Simulation summary

rock-salt indium nitride, using the HfN cell parameters / DFT (PBEsol) / avg. NN distance rNN: 2.253 angstrom / average nearest-neighbor distance at the 6-coordinate In site: 2.253 angstrom
berlinite (aluminum phosphate) (P3₁21, No. 152), biaxial ε∥ = -2.4%, (112̄0) plane / r2SCAN meta-GGA (remark: doubtful) / avg. NN distance rNN: 1.558 angstrom / lattice strain perpendicular to the (112̄0) planes: 1.077 %
rhombohedral Al₂InN₅Y₂ (R3m, No. 160), using the Sc₂InAl₂N₅ cell parameters / DFT (PBEsol) / avg. NN distance rNN: 2.150 angstrom / average nearest-neighbor distance at the 6-coordinate Y site: 2.265 angstrom
trigonal Cd₄Mg₂S₃Se₃ (P3m1, No. 156), using the Mg₂Zn₄S₃Se₃ cell parameters / r2SCAN meta-GGA / avg. NN distance rNN: 2.406 angstrom / average nearest-neighbor distance at the 4-coordinate Cd site: 2.448 angstrom
orthorhombic As₂Ga₂In₃P₃ (Imm2, No. 44), +1.5% (010) biaxial strain, out-of-plane dimension fixed / DFT-LDA / avg. NN distance rNN: 2.474 angstrom / shortest As–neighbor distance in the first coordination shell: 2.458 angstrom / maximum first-shell bond length around arsenic: 2.606 angstrom
MoSSe (P-6m2), +1.6% biaxial strain in the (0001) plane, other dimensions held / PBE+D3(BJ) / avg. NN distance rNN: 2.476 angstrom / shortest Se–neighbor distance in the first coordination shell: 2.525 angstrom / maximum first-shell bond length around selenium: 2.525 angstrom
hexagonal CuGa₂N₄Si (P6̄m2, No. 187), +2.25% (0001) biaxial strain, out-of-plane dimension fixed / DFT (PBEsol) / avg. NN distance rNN: 1.925 angstrom / shortest N–neighbor distance in the first coordination shell: 1.883 angstrom / maximum first-shell bond length around nitrogen: 1.974 angstrom
hafnium silicon telluride (HfSiTe), free-standing 2D crystal, under an in-plane biaxial strain of +2% / r2SCAN meta-GGA / avg. NN distance rNN: 2.793 angstrom / thickness d from the bottommost to the topmost atom: 6.856 angstrom / shortest Hf–neighbor distance in the first coordination shell: 2.788 angstrom / maximum first-shell bond length around hafnium: 2.958 angstrom
ε-Ti2N (P42/mnm), +3% uniaxial strain along [100], other dimensions held / DFT (PBE) / avg. NN distance rNN: 2.088 angstrom / shortest Ti–neighbor distance in the first coordination shell: 2.088 angstrom / maximum first-shell bond length around titanium: 2.122 angstrom
Se₄SnTi, free-standing 2D crystal, under an in-plane biaxial strain of +0.8% / DFT (PBE) / avg. NN distance rNN: 2.621 angstrom / thickness d from the bottommost to the topmost atom: 3.129 angstrom / shortest Ti–neighbor distance in the first coordination shell: 2.599 angstrom / maximum first-shell bond length around titanium: 2.604 angstrom
Ga3As2Sb (P3m1) / r2SCAN meta-GGA / avg. NN distance rNN: 2.484 angstrom / a-axis lattice constant: 4.121 angstrom / lattice parameter c: 10.11 angstrom / average nearest-neighbor distance at the 4-coordinate Ga site: 2.526 angstrom
trigonal S₄VZr (P3̄m1, No. 164), +1% (0001) biaxial strain, out-of-plane dimension fixed / PBE+D3(BJ) / avg. NN distance rNN: 2.469 angstrom / shortest Zr–neighbor distance in the first coordination shell: 2.528 angstrom / maximum first-shell bond length around zirconium: 2.528 angstrom
cubic scandium monosulfide (ScS) (Fm3̄m, No. 225), using the LaS cell parameters / DFT (PBE) / avg. NN distance rNN: 2.944 angstrom / average nearest-neighbor distance at the 6-coordinate Sc site: 2.944 angstrom
orthorhombic GeNb₂Si₇Ti₆ (Pmmm, No. 47), [100], [010] shear strain component = +2.25% / r2SCAN meta-GGA / avg. NN distance rNN: 2.596 angstrom / shortest Ti–neighbor distance in the first coordination shell: 2.551 angstrom / maximum first-shell bond length around titanium: 2.941 angstrom
trigonal InN₂P (P3m1, No. 156), using the InBN₂ cell parameters / DFT (PBEsol) / avg. NN distance rNN: 1.771 angstrom / mean distance between the P site and its first-shell neighbors: 1.613 angstrom
ω-titanium, +1.6% (112̄0) biaxial strain, out-of-plane dimension fixed / DFT-LDA / avg. NN distance rNN: 2.656 angstrom / shortest Ti–neighbor distance in the first coordination shell: 2.577 angstrom / maximum first-shell bond length around titanium: 2.963 angstrom
ZrTaSi4 (F222), +3% uniaxial strain along [001], other dimensions held / DFT (PBEsol) / avg. NN distance rNN: 2.636 angstrom / shortest Zr–neighbor distance in the first coordination shell: 2.690 angstrom / maximum first-shell bond length around zirconium: 3.326 angstrom
monoclinic La₅O₉Y (Cm, No. 8), -3.6% (010) biaxial strain, out-of-plane dimension fixed / DFT (PBEsol) / avg. NN distance rNN: 2.305 angstrom / shortest O–neighbor distance in the first coordination shell: 2.182 angstrom / maximum first-shell bond length around oxygen: 3.084 angstrom
monoclinic AuCuMn₂Sb₂ (Cm, No. 8), under uniaxial strain of +1% in the [001] direction, other dimensions fixed / DFT (PBE) / avg. NN distance rNN: 2.669 angstrom / shortest Mn–neighbor distance in the first coordination shell: 2.646 angstrom / maximum first-shell bond length around manganese: 3.293 angstrom
Cu3PSb (Pmm2), on the lattice of Cu3PAs / DFT (PBEsol) / avg. NN distance rNN: 2.257 angstrom / average nearest-neighbor distance at the 6-coordinate Sb site: 2.495 angstrom
PtSe2, sheet, +1% biaxial strain in its plane / DFT (PBE) / avg. NN distance rNN: 2.536 angstrom / thickness d from the bottommost to the topmost atom: 2.576 angstrom / shortest Pt–neighbor distance in the first coordination shell: 2.536 angstrom / maximum first-shell bond length around platinum: 2.536 angstrom
monoclinic ordered Hf₀.₅Zr₁.₅Cu (P2/m, No. 10), [001], [010] shear strain component = +4.5% / DFT (PBE) / avg. NN distance rNN: 2.810 angstrom / shortest Cu–neighbor distance in the first coordination shell: 2.795 angstrom / maximum first-shell bond length around copper: 3.284 angstrom
tetragonal AuBr₆Cs₂Sb (P4/mmm, No. 123), using the Cs₂AuSbI₆ cell parameters / DFT (PBEsol) / avg. NN distance rNN: 3.069 angstrom / average nearest-neighbor distance at the 2-coordinate Br site: 2.950 angstrom
tetragonal Cl₆CsRbSn₂ (P4/mmm, No. 123), using the CsRbSn₂Br₆ cell parameters / DFT (PBE) / avg. NN distance rNN: 3.179 angstrom / average nearest-neighbor distance at the 2-coordinate Cl site: 2.948 angstrom
Zr4WC5 (R-3m), +2% biaxial strain in the (0001) plane, other dimensions held / r2SCAN meta-GGA / avg. NN distance rNN: 2.332 angstrom / shortest C–neighbor distance in the first coordination shell: 2.258 angstrom / maximum first-shell bond length around carbon: 2.383 angstrom
trigonal MoN₂Ti (P3m1, No. 156), -4.5% (101̄0) biaxial strain, out-of-plane dimension fixed / DFT (PBEsol) / avg. NN distance rNN: 2.058 angstrom / shortest Mo–neighbor distance in the first coordination shell: 2.096 angstrom / maximum first-shell bond length around molybdenum: 2.113 angstrom
hafnium diselenide (HfSe₂), free-standing 2D crystal / DFT (PBE) / avg. NN distance rNN: 2.688 angstrom / thickness d from the bottommost to the topmost atom: 3.148 angstrom / a-axis lattice constant: 3.775 angstrom / average nearest-neighbor distance at the 3-coordinate Se site: 2.688 angstrom
cubic platinum (Pt) (Fm3̄m, No. 225), +1.6% (001) biaxial strain, out-of-plane dimension fixed / DFT (PBEsol) / avg. NN distance rNN: 2.793 angstrom / shortest Pt–neighbor distance in the first coordination shell: 2.793 angstrom / maximum first-shell bond length around platinum: 2.815 angstrom
HfZrO4 (P21), +3.6% biaxial strain in the (010) plane, other dimensions held / DFT (PBEsol) / avg. NN distance rNN: 2.087 angstrom / shortest O–neighbor distance in the first coordination shell: 2.049 angstrom / maximum first-shell bond length around oxygen: 2.373 angstrom
monoclinic MoS₅Ti (Pm, No. 6), using the HfMoS₅ cell parameters / DFT (PBE) / avg. NN distance rNN: 2.254 angstrom / average nearest-neighbor distance at the 6-coordinate Ti site: 2.444 angstrom
monoclinic NbRu₂Si₂Zr (Pm, No. 6), +2% (010) biaxial strain, out-of-plane dimension fixed / r2SCAN meta-GGA / avg. NN distance rNN: 2.571 angstrom / shortest Si–neighbor distance in the first coordination shell: 2.428 angstrom / maximum first-shell bond length around silicon: 2.822 angstrom
InScSeTe₂, free-standing 2D crystal / DFT (PBE) / avg. NN distance rNN: 2.735 angstrom / thickness d from the bottommost to the topmost atom: 6.842 angstrom / a-axis lattice constant: 4.129 angstrom / lattice parameter b: 7.584 angstrom / average nearest-neighbor distance at the 6-coordinate Sc site: 2.858 angstrom